Simulation summary

triclinic TaNb<sub>2</sub>WO<sub>8</sub> (P-1) was studied in GGA-PBE (remark: doubtful: the cell and its end members may not have kept one structure), where its mixing enthalpy with respect to C2/m Nb<sub>3</sub>WO<sub>8</sub> and C2/m Ta<sub>3</sub>WO<sub>8</sub> equals -1.252 meV atom⁻¹.